Simulation summary

r2SCAN meta-GGA run on MgHg₅Se₄Te₂ (space group P3m1, trigonal) finished: lattice constant a = 4.442 Å, lattice constant c = 21.80 Å, density = 7.126 g/cm³, mean distance to the nearest neighbour = 2.696 Å, shortest distance from Te to its first shell of neighbours = 2.792 Å, longest distance from Te to its first shell of neighbours = 2.850 Å
HSE06 hybrid DFT run on TaRhSn (space group F-43m) finished: volume = 19.2 Å³/atom